Calculated properties

We ran r2SCAN on Fe7Ga3 [C2/m] and found that its G is 49 GPa and its Young's modulus is 134 GPa.
We ran r2SCAN+rVV10 on triclinic S₉Sb₈Se₃ [P-1, #2] and found that its G is 16 GPa and its Young's modulus is 41 GPa.
We ran r2SCAN on orthorhombic GaGdMgO₄ [Pnma, #62] and found that its G is 84 GPa and its Young's modulus is 218 GPa.
When rhombohedral Bi₃InTe₆ [R3m, #160] is calculated with r2SCAN+rVV10, the G is 10 GPa and the Young's modulus is 27 GPa.
When monoclinic Ag₃FeO₈V₂ [C2/c, #15] is calculated with r2SCAN, the G is 22 GPa and the Young's modulus is 61 GPa.
When orthorhombic NOTi₄ [Fdd2, #43] is calculated with r2SCAN, the G is 111 GPa and the Young's modulus is 282 GPa.
We ran r2SCAN on monoclinic dimagnesium diborate and found that its G is 66 GPa and its Young's modulus is 168 GPa. Measurements on Mg2B2O5 (phase not stated) find a Young's modulus of 264.6 GPa (single crystal, whisker, along its axis).
We ran r2SCAN on Y5Ge2O12 [C2/m] and found that its G is 75 GPa and its Young's modulus is 196 GPa.
When MgAg2In3 [P-4m2] is calculated with r2SCAN, the G is 19 GPa and the Young's modulus is 50 GPa.
When tetragonal Hg₂Se₄Sn [I-4, #82] is calculated with r2SCAN+rVV10, the G is 16 GPa and the Young's modulus is 41 GPa.
We ran r2SCAN on AgBe2GaSe4 [I-42m] and found that its G is 32 GPa and its Young's modulus is 83 GPa.
When wurtzite zinc monoselenide is calculated with r2SCAN, the G is 30 GPa and the Young's modulus is 77 GPa. In the lab, ZnSe (F-43m) shows a shear modulus of 29.1 GPa and a Young's modulus of 70.3 GPa (polycrystal, CVD material).
We ran r2SCAN on rhombohedral AsGd₄Se₃ [R-3m, #166] and found that its G is 45 GPa and its Young's modulus is 114 GPa.
We ran r2SCAN+U on CuNbO3F [P-1] and found that its G is 51 GPa and its Young's modulus is 131 GPa.
When rhombohedral AsClSr₂ [R-3m, #166] is calculated with r2SCAN+rVV10, the G is 21 GPa and the Young's modulus is 52 GPa.
We ran r2SCAN on Zr2Pd3P3 [Pnma] and found that its G is 53 GPa and its Young's modulus is 143 GPa.